First-principles data

Ru(0001), with a quarter layer of O in hcp hollows (2×2), surface Ru atom (bonded to O and 9 Ru, and to C of the adsorbate; 1.1 Å below the adsorbate-free surface's top heavy atom) beside intact adsorbed hexafluoroacetylacetone (enol), coverage 0.99 per nm² by r²SCAN on r²SCAN+rVV10 geometries → Bader charge of Ru (ground state) 0.31 e, Bader charge of Ru (with the core hole, counting its charge) -0.03 e